{"formula": "Ga5As2Sb3", "sg": "I-4m2", "case": "(100) surface, 8.4 Å film", "xc": "PBEsol", "surface formation energy [J m⁻²]": 0.57}
{"formula": "(112̄0) rhombohedral In₂Ga₂STe₃ surface", "sg": "No. 160", "case": "8.3 Å film", "xc": "HSE06", "remark": "doubtful: it includes the strain energy of another functional's geometry", "surface formation energy [J m⁻²]": 0.07}
{"formula": "(1 1 0) B2 TiRu surface", "sg": "No. 221", "case": "12.9 Å film", "xc": "PBEsol", "surface formation energy [J m⁻²]": 2.83}
{"formula": "(1 0 0) tetragonal CaMg₂Cu₄ surface", "sg": "No. 139", "case": "6.6 Å film", "xc": "HSE06", "remark": "doubtful: it includes the strain energy of another functional's geometry", "surface formation energy [J m⁻²]": 1.11}
{"formula": "NbO2", "sg": "P-1", "case": "(010) surface, 8.6 Å film", "xc": "vdW-DF2", "remark": "doubtful: it includes the strain energy of another functional's geometry", "surface formation energy [J m⁻²]": 1.03}
{"formula": "(0 1 0) orthorhombic CaSn₂Te₃ surface", "sg": "No. 71", "case": "9.4 Å film", "xc": "PBEsol", "surface formation energy [J m⁻²]": 0.32}
{"formula": "(1 0 0) orthorhombic YAgSi surface", "sg": "No. 62", "case": "14.1 Å film", "xc": "LDA", "remark": "doubtful: it includes the strain energy of another functional's geometry", "surface formation energy [J m⁻²]": 1.64}
{"formula": "(112̄0) trigonal Ag₄CuIn surface", "sg": "No. 156", "case": "7.3 Å film", "xc": "r2SCAN", "surface formation energy [J m⁻²]": 0.74}
{"formula": "(112̄0) trigonal SrMgAu₂Ge₂ surface", "sg": "No. 164", "case": "6.6 Å film", "xc": "PET-MAD-S 1.6 (machine-learned potential)", "surface formation energy [J m⁻²]": 0.82}
{"formula": "(1 1 1) cubic Sc₆Ga₂N surface", "sg": "No. 225", "case": "5.0 Å film", "xc": "SOGGA", "remark": "doubtful: it includes the strain energy of another functional's geometry", "surface formation energy [J m⁻²]": 1.50}
{"formula": "(1 0 1) tetragonal Sc₅Ru₄In surface", "sg": "No. 123", "case": "12.6 Å film", "xc": "PBEsol", "surface formation energy [J m⁻²]": 2.16}
{"formula": "Pt5Cu", "sg": "P4/mmm", "case": "(110) surface, 7.8 Å film", "xc": "PBEsol", "surface formation energy [J m⁻²]": 2.19}
{"formula": "BaZn2Bi2", "sg": "I4/mmm", "case": "(100) surface, 7.5 Å film", "xc": "r2SCAN", "surface formation energy [J m⁻²]": 0.42}
{"formula": "SrGaAlS4", "sg": "P4/nbm", "case": "(100) surface, 11.0 Å film", "xc": "TM", "remark": "doubtful: it includes the strain energy of another functional's geometry", "surface formation energy [J m⁻²]": 0.38}
{"formula": "(1 0 0) monoclinic Pb₄CdTe₅ surface", "sg": "No. 12", "case": "11.6 Å film", "xc": "r2SCAN", "surface formation energy [J m⁻²]": 0.38}
{"formula": "(1 0 1) tetragonal YGeS surface", "sg": "No. 129", "case": "6.9 Å film", "xc": "r2SCAN", "surface formation energy [J m⁻²]": 0.75}